| compound | system | theory | remark | ETS relative to the gas-phase reactant [eV] |
|---|---|---|---|---|
| reaction Mo((CH3)3CN)2Cl2* → Mo((CH3)3CN)Cl2* + (CH3)3CN* on Mo(110) precovered with 9.1 CO per nm² | cell cross-section 1.75 nm^2 | optB88-vdW//rev-vdW-DF2 | the same calculation in rev-vdW-DF2 missed its lab check on clean surfaces' barriers; the barrier may be far too high, as the path may not begin at the reactant's lowest pose; the surface itself rearranges; the layer rearranges into a higher form than its reference, and a lower one may exist; any barrier to entering the layer is left out; only an estimate, as no saddle converged | -0.94 |
| the reaction Rh(acac)(cod)* → Rh(cod)* + acac* on Rh(211) precovered with 11.2 B per nm² | 1.78 nm² cell, acac: acetylacetonate, cod: 1,5-cyclooctadiene | RPBE//rev-vdW-DF2 | - | 0.37 |
| elementary step CH3OH* → CH2OH* + H* on EtCp-covered Ru(10-15) (1.8 EtCp nm⁻²) | cell cross-section 1.69 nm^2 | RPBE//rev-vdW-DF2 | any barrier to entering the layer is left out | 0.75 |
| elementary step HCOOH* → COOH* + H* on EtCp-covered Ir(211) (1.6 EtCp nm⁻²) | cell cross-section 1.82 nm^2 | optB88-vdW//rev-vdW-DF2 | the same calculation in rev-vdW-DF2 missed its lab check on clean surfaces' barriers; any barrier to entering the layer is left out | -0.75 |
| the reaction Co(iPr-dad)2* → Co(iPr-dad)* + iPr-dad* on Co/Si-terminated CoSi(100) precovered with 5.1 Cl per nm² | 1.56 nm² cell, iPr-dad: 1,4-diisopropyl-1,4-diazabutadiene | RPBE//rev-vdW-DF2 | the barrier may be far too high, as the path may not begin at the reactant's lowest pose; the surface itself rearranges; the layer rearranges into a higher form than its reference, and a lower one may exist; a lower path may have been missed; DFT didn't follow the whole path | 4.01 |